DFT results

Na2CO3 [C2/m], +3% biaxial strain in the (001) plane
functional: PET-OMAD-S (machine-learned potential)
energy relative to the unstrained cell: 6.926 meV/atom
mean in-plane stress, positive in tension: 3.095 GPa

RuNi2Si6 [P-3m1]
functional: PET-OMat-S (machine-learned potential)
shear modulus (Hill average): 31.65 GPa
Young's modulus (Hill average): 88.79 GPa
elastic constant C11: 188.3 GPa
elastic constant C12: 130.8 GPa
elastic constant C13: 125.7 GPa
elastic constant C33: 233.3 GPa

TaNbO5 [P21/m], shear strain of +2.25% between the [001] and [010] directions
functional: PBEsol
remark: doubtful
hole mass (harmonic mean over directions): 2.329 m_e

HgS (mercury(II) sulfide) [Cmcm], at the lattice parameters of PbS
functional: vdW-DF2
remark: doubtful
density of states within about 0.2 eV of the Fermi level: 0.163 states/eV per atom

GaInO3 [P63/mmc]
functional: PBE
remark: without LO-TO splitting
highest zone-center phonon frequency: 624 cm⁻¹

ordered Ga0.5Al0.5P [R3m], at the lattice parameters of GaAlAs2
functional: r2SCAN
mean electron effective mass: 0.13 electron masses

AuScAg2 [Fm-3m]
functional: PBEsol
formation energy: -0.34 eV per atom

ordered Ge0.25Si0.75O2 [Immm], shear strain of +1.5% between the [010] and [001] directions
functional: AM05
mean electron effective mass: 0.40 electron masses